Calculated properties

FeOI [P2/c, no. 13] / LDA+U / volume: 19.5 Å³ per atom